{"compound": "PbAu2Y2", "system": "(100) surface slab, approximately 8 Å thick, with Cd on the outermost Au sites", "method": "GGA-PBEsol", "average nearest-neighbor distance ⟨d_NN⟩ [angstrom]": 2.950, "thickness between the outermost atoms [angstrom]": 6.689, "nearest-neighbour distance from a substitution site to the rest of the slab [angstrom]": 3.001}
{"compound": "zinc metasilicate", "space_group": "R3m, #160", "system": "point defect N_O (site 1 of 3), 16.7% N doping", "method": "HSE06", "unit cell dimension a [angstrom]": 3.136, "lattice constant c [angstrom]": 16.73, "mean dopant–neighbour distance over the 3 closest atoms [angstrom]": 1.811, "relative variation of the volume per atom [%]": 1.035}